## N_O in amorphous Ga-Zn oxide (Ga:Zn = 1:1), at the oxygen site bound to gallium at 1.84 and 1.86 Å and to zinc at 1.94 Å before defect formation
HSE06 results
remark: a learned potential made the glass; not checked against measurements, and a related check on crystals missed; one site in one model
(+/-) defect level above the top of the valence band: 1.45 eV

## β-Si3N4(0001) with 6.0 NH2 and 6.0 NH per nm², N atom (in H6HfN3; bonded to 2 H and Hf; accepting an H bond from N; one of 3 alike) of the adsorbed product of the step N-HfCl(NH2)2* + NH3 → N-Hf(NH2)3* + HCl (earlier: HfCl4 binds at N-H and loses Cl as HCl, then NH3 replaces the grafted group's Cl with NH2, releasing HCl (twice)), coverage 0.67 per nm²
HSE06 ΔSCF on r²SCAN+rVV10 geometries results
remark: not checked against measurements; the product may have lower forms
N 1s chemical shift referenced to the nitrogen atom bonded to 3 H in the free NH3 molecule: -4.36 eV